Calculated properties

Co (P6_3/mmc, hexagonal), (0001) cleavage with Te replacing Co atoms at the fracture plane, Te coverage 4.78 atoms nm⁻² or 1 per 4 primitive 1×1 cells, no net cell charge, cleavage through a 1.98 Å interlayer gap by RPBE on rescaled PBEsol geometries (remark: not checked against measurements) => rigid ΔW_sep per Te atom (doped minus pure crystal) -1.77 eV, maximum traction under rigid separation (estimated at the PBEsol peak-traction opening) 20.7 GPa, peak traction change Δσ_max/σ_max,0 relative to the pure crystal (estimated at the PBEsol peak opening) -28.5 %